* InNb3Te2I6 in P3m1: HSE06 theoretical E_g (direct) 0.96 eV
* vanadium tungsten oxide VWO4 in C2/m: HSE06 theoretical E_g (direct) 1.23 eV
* Ga4GeSe4 in I-4: r2SCAN+rVV10 theoretical E_g (direct) 1.72 eV
* BeSiS3 in P42/mnm: HSE06 theoretical E_g (direct) 3.99 eV
* sodium barium molybdenum oxide Na2BaMo2O8 in C2/c: HSE06 theoretical E_g (direct) 6.10 eV, theoretical fundamental gap including spin–orbit effects 6.07 eV
* Ge3Si2O(PO4)6 in P-31c: HSE06 theoretical E_g (direct) 6.59 eV, theoretical density 3.10 g/cc, formation energy with respect to competing phases -3 meV per atom
* Ca4MgS5 in I4/mmm: r2SCANh theoretical E_g (direct) 3.41 eV, theoretical density 2.59 g/cc, formation energy with respect to competing phases 36 meV per atom
* Be2B2O5 in C2: HSE06 theoretical E_g (direct) 8.50 eV
* LiAsSeS in Cc: HSE06 theoretical E_g (direct) 1.80 eV
* cesium sodium tin antimonide CsNaSn2Sb2 in R3m: HSE06 theoretical E_g (direct) 0.63 eV
* LiAlSiS4 in C2221: HSE06 theoretical E_g (direct) 4.22 eV
* CaGa2Ge2As2 in R-3m: HSE06 theoretical E_g (direct) 0.59 eV